Compound	Symmetry	Functional	Remark	Surface energy [J m⁻²]
(001)-oriented KAlF4 surface	P4/mbm	r2SCAN+rVV10	may be polar	2.61